DFT results

At the DD-PBE0 on HSE06 geometries level, an Y substitutional on Hf complexed with a Li interstitial in monoclinic HfO2 (charge -1, spin 1/2, about C1 symmetry, nucleus: Hf with 7 O at 2.05 to 2.23 Å, 3.31 Å from the atom with the most spin) (remark: hardly checked against measurements for such a metal; this charge is never the stable one; the orbital term is left out, and may be large; the isotropic part lacks core polarization) shows an A_iso(¹⁷⁷Hf) of 16.9 MHz and an axial part (A∥ − A_iso)/2 of the ¹⁷⁷Hf hyperfine tensor of -0.88 MHz.